In-Zn-O in the amorphous phase (In:Zn at. ratio 5:1), In atom (bonded to 6 O at 2.10 to 2.49 Å), defect-free, quenched sample 3; HSE06 on r²SCAN geometries (remark: such values missed their lab check, which had only other elements; a learned potential made the glass); quadrupole coupling constant C_Q of ¹¹⁵In 336 MHz
gaseous HfFCl3, name: trichlorofluorohafnium; binary-encounter-Bethe (BEB) theory on G0W0 levels//ωB97X-D3(BJ) (remark: not checked against measurements); σ_max (total electron-impact ionization) 14.5 Å²; position of the maximum in the electron ionisation cross-section 75 eV
reaction Al(C2H5)(dmap)* → Al(dmap)* + C2H5* on Al-terminated Ni2Al3(10-11), dmap: 1-dimethylamino-2-propoxide; optB88-vdW//rev-vdW-DF2 (remark: the same calculation in rev-vdW-DF2 missed its lab check); ETS − EIS, with the adsorbed reactant as initial state 0.83 eV
In-Zn-O in the amorphous phase (In:Zn at. ratio 1:3), O atom (bonded to 4 Zn; 3.20 Å from the defect) at interstitial H (charge -1; as H on metal; nearest metals Zn at 1.6 Å, Zn at 1.7 Å, Zn at 2.8 Å, Zn at 3.1 Å and Zn at 3.2 Å); DFT (r2SCAN) (remark: such values missed their lab check; a learned potential made the glass; usually not the lowest form at this charge; includes a lasting rearrangement of the glass; the sign means little, as η is near 1); ¹⁷O quadrupolar coupling constant C_Q -3.07 MHz; asymmetry parameter η of the electric field gradient tensor 0.94
monoclinic hafnium oxide, nitrogen on the oxygen site paired with magnesium on the hafnium site, charge 0, spin 1/2, on the O site with 3 Hf at a mean 2.08 Å, about C1 symmetry; DD-PBE0 on HSE06 geometries; net unpaired spin on all hafnium atoms combined 0.00 electrons; net unpaired spin on all magnesium atoms combined 0.01 electrons; net unpaired spin on all nitrogen atoms combined 0.70 electrons; net unpaired spin on all oxygen atoms combined 0.28 electrons
first transition state in the aqueous cleavage of the Si-O bond of Si(OH)3-OPO(OH)2 (a cluster model of phosphosilicate glass) by HF with H3PO4, 3 further explicit waters, etchant at 1 mol/L, its parts already together, associative path; at this point: Si-F forms and 2 H transfers; ωB97M-V/SMD//B3LYP-D4; Si–O(leaving group) Wiberg bond index 0.66; intrinsic atomic orbital (IAO) charge on the Si center 1.93 e; IAO charge q(O) of the leaving atom -0.98 e; Si-F Wiberg bond order (forming bond) 0.23
amorphous indium gallium zinc oxide with an atomic ratio of In:Ga:Zn = 3:1:2, O atom (neighbours Ga at 1.86 Å (which has 4 O), Ga at 1.89 Å (4 O), Ga at 1.98 Å (3 O); 3.29 Å from the defect) at an O vacancy (charge 0; the missing O was bonded to 2 In, 1 Ga and 1 Zn; nearest metals In at 1.7 Å, Ga at 1.8 Å, In at 2.7 Å, Zn at 2.7 Å and Ga at 3.6 Å), 1 eV broadening, energy scale calibrated to ZnO's measured peak; LAK with a full core hole on r²SCAN geometries (remark: such values missed their lab check; a learned potential made the glass); O K-edge XANES onset energy at σ = 0.25 Mb 532.32 eV; centroid energy of the O K-edge absorption spectrum between 528 and 548 eV 538.48 eV; O K-edge NEXAFS peak position (1st of 3) 535.3 eV; position of the 2nd of 3 oxygen K-edge absorption peaks 539.1 eV; energy of the 3rd of 3 peaks in the O K-edge XAS spectrum 546.2 eV
Si(100)-(2×1) with one OH and one H coadsorbed on each dimer in a non-alternating arrangement along the row, surface O atom (bonded to H and Si, and to B of the adsorbate; donating an H bond to O; level with the adsorbate-free surface's top heavy atom) beside intact adsorbed BMe3, coverage 0.85 per nm²; HSE06 ΔSCF on r²SCAN+rVV10 geometries (remark: its lab check passed, but had no case like this; the surface is metastable, as it has a lower form); O 1s core-level binding energy (CLBE, from the surface's pre-adsorption vacuum level, aligned to one measured peak) 537.11 eV
intergranular diffusion of Ag in fcc Rh along the (321)[-111] symmetric tilt CSL boundary (Σ7); RPBE (remark: the same calculation in r2SCAN missed its lab check); Em of the substitutional Ag–Rh vacancy pair along [-111] 1.18 eV; Em of the substitutional Ag–Rh vacancy pair along [1-45] 1.44 eV
OH-terminated amorphous SiO2 (4.1 OH nm⁻²), O atom (in C2H5OSb; bonded to C and Sb) of the adsorbed product of the step O-H* + O-Sb(OEt)2* → (O)2Sb(OEt)* + EtOH (earlier: Sb(OEt)3 binds at O-H and loses OEt as EtOH), coverage 0.69 per nm²; r²SCAN ΔSCF on r²SCAN+rVV10 geometries (remark: its lab check passed, but had no case like this; one small patch, and a learned potential made the glass; the surface is metastable, as it has a lower form; the product may have lower forms; less sure, as electrons probably drifted into a level that the hole pulls down); O 1s core-level binding energy (CLBE, from the surface's pre-adsorption vacuum level, aligned to one measured peak) 537.03 eV; EB(O 1s) − EB(substrate O 1s) -1.17 eV; final-state component of the O 1s CLS (referenced to the substrate line) -0.58 eV
ZrSi2 (zirconium disilicide) (Cmcm, #63), chromium on the silicon site, the lowest of the inequivalent sites; PBEsol on r²SCAN geometries (remark: not checked against measurements); heat of solution of chromium (references: bulk Cr and bulk Si) 1.88 eV
the gas-phase reaction BMe2(SiCl3) → BMe2 + SiCl3; a collision-limit estimate on PBE0-D3(BJ) (remark: not checked against measurements); log10(k∞,max/s⁻¹) at 200 °C -20.2; log10(k∞,max/s⁻¹) at 300 °C -13.3; log10(k∞,max/s⁻¹) at 400 °C -8.4
bare Ge(100), with buckled dimers (p(2×2)), C atom (in C2H5; bonded to 3 H and C) of reacted GaEt3 (split into C4H10Ga (on Ge) and C2H5 (on Ge)), coverage 0.78 per nm²; r²SCAN ΔSCF on r²SCAN+rVV10 geometries (remark: not checked against measurements; other products may be lower); C 1s CLS (zero at C attached to 3 H and C in gas-phase Et3Ga) -0.95 eV; initial-state part of the C 1s shift (relative to C bonded to 3 H and C in gaseous GaEt3) 0.84 eV; C 1s CLS, final-state part, vs. C bonded to 3 H and C in GaEt3(g) -1.79 eV
SiO2 on pseudomorphic Si0.5Ge0.5(001) with the in-plane lattice constant of Si, Si dangling bond (backed by two Si and one Ge, a centre of the Pb family) near the interface, 0.9 Å into the Si0.5Ge0.5 from interface 1, total charge 0, reaction: Si• + HCl → Si-Cl + H; hybrid DFT (HSE06) (remark: one path at one site in one model; a route with other bond changes is lower; the released atom ends up bonded, not free; the products have a lower arrangement; not checked against measurements); activation energy of the reverse reaction 0.99 eV
Ga-Zn-O in the amorphous phase (Ga:Zn at. ratio 1:5), Zn atom (with a share of the trapped electrons; neighbours O at 2.00, 2.05 and 2.12 Å; nearest metal Zn at 2.61 Å; 1.41 Å from the defect) at an O vacancy (charge 0; the missing O was bonded to 1 Ga and 3 Zn; nearest metals Zn at 1.4 Å, Zn at 1.8 Å, Zn at 1.9 Å, Ga at 3.0 Å and Zn at 3.4 Å); HSE06 on r²SCAN geometries (remark: such values missed their lab check; a learned potential made the glass; includes a lasting rearrangement of the glass); ⁶⁷Zn NMR quadrupolar coupling parameter C_Q -14.8 MHz; asymmetry parameter η of the electric field gradient tensor 0.38
H⁺ release from aqueous [Sr(H3SiO4)(H2O)6]⁺ to form dissolved [Sr(H3SiO4)(OH)(H2O)5], ligand, in any protonation state: silicate; r²SCAN-D4/SMD//B3LYP-D4 with 12 explicit outer waters (remark: the same calculation in ωB97M-V/SMD missed its lab check; the method's mean absolute error on like measurements is 2.6 log units); acid dissociation constant (pKa) at 25 °C 9.1